1. H2O adsorption complex on clean Rh(111), molecularly adsorbed at 1.01 per nm²: vdW-DF2 shortest O(adsorbate)-Rh(surface) bond length 2.41 angstrom